{"formula": "InGaZnO4 quenched into the amorphous state at 270 K ps⁻¹", "case": "O atom (bonded to 2 In and 1 Ga; 3.86 Å from the defect) at interstitial H (charge -1; as a hydroxyl; nearest metals Zn at 2.3 Å, In at 2.5 Å, In at 2.6 Å, In at 2.7 Å and In at 2.9 Å)", "xc": "HSE06 on r2SCAN geometries", "remark": "such values missed their lab check; a learned potential made the glass; metals trap two of the electrons, and in HSE06 such forms are almost never as stable as charge +1", "quadrupole coupling C_Q of ¹⁷O [MHz]": 5.06}